W-O bond breaking by OH⁻(aq) in WO3 modeled as a WO2(OH)-OWO2OH cluster, hydrolytic pathway, 1 M etchant, 2 added explicit waters / r2SCAN-D4/SMD//B3LYP-D4 (remark: this method missed its lab check; in ωB97M-V/SMD it lies below a neighboring minimum, so is no barrier from that side; includes the metal's uptake of water; the metal may hold too few waters; forms with a further bridge, which can be much lower, were left out) / Gibbs energy of the transition state relative to the separated reactants (W-O breaks, 25 °C) -104.2 kJ/mol
reaction of H3O⁺(aq) with the Al2O3 model cluster AlF2(H2O)-OAl(OH)2(H2O) that hydrolyzes the Al–O bond, hydrolytic pathway, 1 M etchant, 3 added explicit waters / PBE0-D3(BJ)/SMD//B3LYP-D4 (remark: this method missed its lab check; includes the metal's uptake of water; the metal may hold too few waters; forms with a further bridge, which can be much lower, were left out) / Gibbs energy of the transition state relative to the separated reactants (Al-O breaks, 25 °C) 2.0 kJ/mol / Gibbs energy of the product complex relative to the separated reactants (25 °C) -17.9 kJ/mol
aqueous cleavage of the Ga-O bond of Ga(OH)2(H2O)-OSn(OH)3 (a cluster model of an oxide of In, Ga, Zn or Sn, such as IGZO or ITO) by acid hydrolysis with H3O⁺, hydrolytic pathway, 1 M etchant, 3 added explicit waters / ωB97M-V/C-PCM//B3LYP-D4 (remark: this method missed its lab check; includes the metal's uptake of water; the metal may hold too few waters; forms with a further bridge, which can be much lower, were left out) / Gibbs energy of the transition state relative to the separated reactants (Ga-O breaks and H transfer, 25 °C) -39.9 kJ/mol / Gibbs energy of the product complex relative to the separated reactants (25 °C) -62.5 kJ/mol
TaO(OH)2–OTaO(OH)2 + H2O (aqueous Ta–O cleavage, Ta2O5 cluster model), hydrolysis pathway, in pure water, 2 extra water molecules treated explicitly / ωB97M-V/C-PCM//B3LYP-D4 (remark: this method missed its lab check; in ωB97M-V/SMD it lies below a neighboring minimum, so is no barrier from that side; includes the metal's uptake of water; the metal may hold too few waters; forms with a further bridge, which can be much lower, were left out) / Gibbs energy of the transition state relative to the separated reactants (Ta-O breaks, 25 °C) -47.5 kJ/mol
Si-Cl hydrolysis of Si(SiH3)3-Cl by H2O (halogen-etched Si cluster model, aqueous), no-adduct direct mechanism, +1 explicit H2O, neat water / PBE0-D3(BJ)/SMD//B3LYP-D4 (remark: this method missed its lab check; no saddle was found, so a constrained structure stands in for it) / Gibbs energy of the transition state relative to the separated reactants (Si-O forms, Si-Cl breaks and H transfer, 25 °C) 88.4 kJ/mol